We ran HSE06 on trigonal Ge₂S₃ in P3̄1m and found that its calculated minimum direct band gap is 2.62 eV.